Computed values

According to r2SCAN+rVV10, Zr2CoSi2 (Immm) has a volume of 15.7 Å³/atom. At the PET-OMat-S (machine-learned potential) level, Cd3Zn2Se2Te3 (R3m) (-0.75% biaxial strain in the (0001) plane) shows a volume of 30.7 Å³/atom. According to HISS+SOC, orthorhombic W₂Nb (Cmcm, no. 63) has a volume of 16.4 Å³/atom. According to PET-OMat-S+D3(BJ) (machine-learned potential), orthorhombic HfSn₂GeO₈ (Imm2, no. 44) has a volume of 11.7 Å³/atom. At the PET-OMAD-S (machine-learned potential) level, monoclinic YInGaAlAs₄ (Pm, no. 6) shows a volume of 26.5 Å³/atom. At the r2SCAN meta-GGA level, cubic ZrPdNiAl (F4̄3m, no. 216) shows a volume of 15.4 Å³/atom. According to r2SCAN meta-GGA, tetragonal AuIn₃As₂Te₂ (P4̄m2, no. 115) (under 8 GPa pressure) has a volume of 27.6 Å³/atom. According to PET-OMat-S (machine-learned potential), tetragonal ScNbIn (I4mm, no. 107) has a volume of 21.0 Å³/atom. According to SCAN+rVV10, Mg2BeHgZn2Te6 (C2) has a volume of 29.5 Å³/atom. At the r2SCAN+SOC level, Ru2CuAl9 (P-3m1) shows a volume of 14.3 Å³/atom. At the PET-OMat-S (machine-learned potential) level, monoclinic BaSr₃Cd₄In₄ (Pm, no. 6) shows a volume of 31.1 Å³/atom. According to PET-OMAD-S (machine-learned potential), tetragonal Ba₂InO₃F (P4/nmm, no. 129) (-1% (001) biaxial strain) has a volume of 17.0 Å³/atom.